When N2H4 on a fluorinated rutile SnO2(110) slab with 4.7 terminal and 4.7 bridging F per square nanometre (0.78 intact molecules per nm²) is calculated with RPBE-D3//r2SCAN+rVV10 (remark: not checked against measurements; depends on the slab's thickness), the adsorbate binding energy Eb (more negative = stronger binding) is -1.26 eV.
We ran optB88-vdW//rev-vdW-DF2 on Ir(acac)3 adsorbed on Ir(111) precovered with 3.7 NH per nm² (1.61 nm² cell, acac: acetylacetonate) (remark: the same calculation in rev-vdW-DF2 missed its lab check on clean surfaces; the layer has a lower arrangement that the search missed; the search may have missed a lower arrangement of the layer) and found that its adsorption energy ΔE_ads (exothermic negative) is -1.28 eV and its weakening of adsorption relative to the clean surface (positive if weaker) is 0.94 eV.
We ran optB88-vdW//rev-vdW-DF2 on CH3CH2CH2N(CH3)CH3 adsorbed on the (10-11) facet of Ni2Al3 with Al as the terminating layer (remark: the same calculation in rev-vdW-DF2 missed its lab check) and found that its adsorption energy ΔE_ads (exothermic negative) is -1.21 eV and its formation energy referenced to gas-phase CH4, NH3 and H2 is 2.61 eV.
When chd adsorbed on Ru(0001) precovered with 1.3 dmbd per nm² (1.59 nm² cell, chd: 1,3-cyclohexadiene, dmbd: 2,3-dimethylbutadiene) is calculated with r2SCAN+rVV10//rev-vdW-DF2 (remark: the same calculation in rev-vdW-DF2 missed its lab check on clean surfaces), the adsorption energy ΔE_ads (exothermic negative) is -2.50 eV.